First-principles data

- shorted FeCAP made of (001)-oriented Pca21 HfO₂ and W(110) electrodes, 8 cation planes thick, bcc W strained to fit the film, abrupt single-domain model, polarization counted from cubic fluorite, with 1/2 O removed for each outermost cation at its top interface, polarized away from the top interface, at the interface that the polarization points toward: r²SCAN+rVV10 (remark: not checked against measurements) surface density of contacts between the film's O and the electrode's W 8.9 per nm², shortest O(film)–W(electrode) distance 2.02 Å, avg. contact length, film O to electrode W 2.11 Å, surface density of contacts between the film's Hf and the electrode's W 30.6 per nm², shortest Hf(film)–W(electrode) distance 2.81 Å, avg. contact length, film Hf to electrode W 3.27 Å